Simulation summary

1. SrPbHf$_{2}$O$_{6}$ in Cm, #8: DFT-LDA (remark: doubtful: it includes the strain energy of another functional's geometry) mixing energy relative to PbHfO$_{3}$ and SrHfO$_{3}$ in the Ima2 structure 4.537 meV per atom
2. Sn$_{7}$Si$_{9}$ in Pmm2, #25, point defect $\mathrm{In_{Sn}}$ (site 6 of 7), 1 in 14: r2SCAN meta-GGA length of lattice vector a 4.140 angstrom, b lattice parameter 4.198 angstrom, unit cell dimension c 24.05 angstrom, doped-site bond distance d$_{avg}$, averaged over the 4 nearest neighbours 2.683 angstrom, lattice volume change on a per-atom basis -0.011 %
3. Ta$_{6}$VFe(100) surface in I4/mmm, #139, 11.2 Å film: GAM average DOS within approximately ±0.2 eV of the Fermi level 1.183 states/eV per atom
4. CdZn$_{3}$Se$_{2}$Te$_{2}$ in Amm2, #38, point defect $\mathrm{Sb_{Te}}$ (next to 2 Cd and 2 Zn), 1 in 8: HSE06 hybrid DFT calculated maximum gap around the Fermi energy 0.475 eV, calculated HOMO-LUMO gap 0.475 eV, cell spin magnetic moment 1 Bohr magnetons, maximum local spin moment 0.260 Bohr magnetons
5. MgZn$_{4}$Se$_{5}$(100) surface in I$\bar{4}$, #82, 9.0 Å film: DFT (PBEsol) surface energy per unit area 0.77 J/m2
6. Hf3Pd4Bi2Sb2 in Fmm2, neutral Hf interstitial, 33-atom cell, from the pure elements: WC (remark: doubtful: it includes the strain energy of another functional's geometry) formation enthalpy 0.38 eV
7. Ag$_{2}$GaBS$_{4}$(100) surface in I$\bar{4}$, #82, 5.5 Å film: HISS (remark: doubtful: it includes the strain energy of another functional's geometry) surface energy per unit area 0.53 J/m2
8. Ba$_{3}$MgLa$_{3}$Se$_{8}$ in R$\bar{3}$m, #166, point defect $\mathrm{La_{Ba}}^{0}$, 30-atom cell, from the pure elements: DFT (PBEsol) formation enthalpy 0.23 eV
9. Te$_{2}$As$_{2}$S in R$\bar{3}$m, #166, 2D sheet, 2 layers: DFT-LDA ionization energy 4.96 eV
10. PbCdOCl$_{2}$(010) surface in P2$_{1}$/c, #14, 18.1 Å film: HSE06 hybrid DFT conduction band minimum below the vacuum level 3.31 eV
11. K$_{4}$Pt$_{2}$TeSe$_{3}$ in Cm, #8: MS2 (remark: doubtful: it includes the strain energy of another functional's geometry) formation energy from the elements -0.89 eV atom⁻¹
12. Y$_{6}$P$_{5}$As(010) surface in C2/m, #12, 11.9 Å film: HSE06 hybrid DFT average DOS within approximately ±0.2 eV of the Fermi level 0.051 states/eV per atom
13. CrB-type NiB, point defect $\mathrm{Sb_{Ni}}$, 1 in 12: SOGGA average DOS within approximately ±0.4 eV of the Fermi level 0.451 states/eV per atom
14. ZrSSe in P3m1, #156, point defect $\mathrm{S_{Se}}^{0}$ (site 1 of 4), 36-atom cell, from the pure elements: TM (remark: doubtful: it includes the strain energy of another functional's geometry) formation enthalpy -0.36 eV
15. PtPd$_{8}$(001) surface in I4/mmm, #139, 7.8 Å film: HSE06 hybrid DFT (remark: doubtful: it includes the strain energy of another functional's geometry) surface energy per unit area 1.53 J/m2
16. V6Mo in C2/m, (100) surface, 13.3 Å film: DFT (PBEsol) surface energy per unit area 3.12 J/m2
17. AuAg$_{2}$SiSe$_{4}$(100) surface in I$\bar{4}$2m, #121, 8.7 Å film: PET-MAD-S 1.6 (machine-learned potential) surface energy per unit area 0.27 J/m2
18. Tl$_{2}$Sn$_{2}$S$_{3}$ in C2/c, #15: OFR2 calculated maximum gap around the Fermi energy 0.840 eV, calculated HOMO-LUMO gap 0.840 eV
19. HfZrBi(010) surface in Pnma, #62, 7.8 Å film: r2SCAN meta-GGA work function 3.54 eV
20. SnTiO$_{3}$(010) surface in P2$_{1}$/m, #11, 3.7 Å film: r2SCAN meta-GGA surface energy per unit area 0.41 J/m2
21. Heusler FeCo$_{2}$Ga, point defect $\mathrm{Hf_{Ga}}$, 25% Hf: HSE06 hybrid DFT average DOS within approximately ±0.4 eV of the Fermi level 0.322 states/eV per atom, electron spin polarization in an energy window around E$_{F}$ -28.79 %, cell spin magnetic moment 21.7 Bohr magnetons, maximum local spin moment 3.250 Bohr magnetons
22. beta-ZrSi, point defect $\mathrm{In_{Si}}$, 1 in 12: mBEEF (remark: doubtful: it includes the strain energy of another functional's geometry) substitution energy 1.57 eV
23. YNiGe in Pnma, #62, point defect $\mathrm{V_{Ge}}^{0}$, 24-atom cell: DFT (PBEsol) average DOS within approximately ±0.4 eV of the Fermi level 0.593 states/eV per atom
24. TiFe$_{2}$Al$_{5}$(100) surface in I4/mmm, #139, 3.9 Å film: DFT (PBEsol) electron spin polarization in an energy window around E$_{F}$ -13.12 %, maximum local spin moment 2.190 Bohr magnetons
25. Ru$_{2}$Rh$_{3}$Pt$_{4}$(100) surface in C2/m, #12, 21.8 Å film: HSE06 hybrid DFT work function 5.02 eV
26. SiTe$_{2}$ in P2$_{1}$/c, #14: HSE06+D3 calculated E$_{g}$ (direct) 2.038 eV
27. Mg6S5Se in C2/m, (010) surface, 11.1 Å film: HSE06 hybrid DFT conduction band minimum below the vacuum level 2.99 eV
28. MgVO$_{3}$ in Cmcm, #63, point defect $\mathrm{Zn_{V}}$, 12.5% Zn: HSE06 hybrid DFT calculated HOMO-LUMO gap 1.211 eV, cell spin magnetic moment 5 Bohr magnetons, maximum local spin moment 0.790 Bohr magnetons
29. half-Heusler ScNiSb(110) surface, 10.7 Å film: r2SCAN meta-GGA ionization energy 3.89 eV
30. HfPt$_{8}$ in I4/mmm, #139: PET-MAD-S 1.6 (machine-learned potential) formation energy from the elements -0.55 eV atom⁻¹
31. ScMnSi(100) surface in P4/nmm, #129, 9.4 Å film: PBEsol+DMFT largest local d moment surviving at long times in the paramagnet 2.823 Bohr magnetons, largest unscreened (instantaneous) d-shell local moment 3.130 Bohr magnetons
32. SrFeO$_{6}$I in P312, #149: DFT (PBEsol) (remark: not the ground state) formation energy from the elements -1.37 eV atom⁻¹